DFT results

rev-vdW-DF2 predicts that the band of the umbrella of CH3 bonded to C (mixed with the wag of CH2 bonded to C and N; 8 modes per cell) at the reacting site after the step O-H* + Hf(NEt2)4 → O-Hf(NEt2)3* + HNEt2 on α-cristobalite SiO2(101) with a single-silanol density of 4.9 nm⁻² (1.6 nm² per periodic cell) (remark: such values missed their lab check in r2SCAN+rVV10; the product may have lower forms) has an intensity-weighted band center in the harmonic approximation of 1344 1/cm.